Calculated properties

r2SCAN meta-GGA gives a Ga atom (bonded to 5 O; to 4 O without the defect; 2.76 Å from the defect) at interstitial H (charge -1; as a hydroxyl; nearest metals Ga at 2.6 Å, Ga at 2.6 Å, Ga at 2.8 Å, Ga at 2.8 Å and Ga at 2.9 Å) in am-Ga2O3 (remark: such values missed their lab check; a learned potential made the glass; metals trap two of the electrons, and in HSE06 such forms are almost never as stable as charge +1; the sign means little, as η is near 1) a quadrupole coupling C_Q of ⁷¹Ga of 18.4 MHz and a field-gradient asymmetry η of 0.95.

r²SCAN ΔSCF on r²SCAN+rVV10 geometries gives an O atom (bonded to H and C, and to Hf of the surface; donating an H bond to O) of intact adsorbed acetylacetone (enol) on bare m-HfO2(-111) surface (adsorbed at a surface density of 0.76 × 10¹⁴ per cm²) (remark: not checked against measurements; at best metastable, as a reacted form is lower) a core-level O 1s binding-energy shift (relative to O bonded to H and C in gaseous Hacac) of -0.70 eV, an initial-state part of the O 1s shift (relative to O bonded to H and C in gaseous Hacac) of 0.66 eV and a final-state (screening) part of the O 1s shift (relative to O bonded to H and C in gaseous Hacac) of -1.36 eV.

r²SCAN with semicore states gives an In atom (bonded to 5 O at 2.07 to 2.13 Å) in amorphous In-Ga-Zn oxide (In:Ga:Zn = 2:1:2) (defect-free, quenched sample 4) (remark: such values missed their lab check, which had only other elements; a learned potential made the glass) a quadrupole coupling C_Q of ¹¹⁵In of 239 MHz.

DFT (PBEsol) gives rutile TiO2 with 1 Zn for Ti and 1 O vacancy in 16 formula units (lowest arrangement found, stress-free, space group Cm, the ideal rutile cell's axes a ≤ b, single domain at 0 K and fixed strain) (remark: the same calculation in r2SCAN+rVV10 missed its lab check; seems to include a switch that may be irreversible; the cell is polar, so this may be a frozen ferroelectric's response; undoped rutile TiO2 comes out much too soft) a permittivity between fields of ±1 MV/cm (along c) of 280, a polarization induced by 1 MV/cm (along c, in the stiffer sense) of 12.83 μC/cm², an energy density stored at 1 MV/cm (along c, in the stiffer sense) of 5.66 J/cm³, a polarization induced by 1 MV/cm (along c, in the softer sense) of 36.63 μC/cm² and an energy density stored at 1 MV/cm (along c, in the softer sense) of 11.40 J/cm³.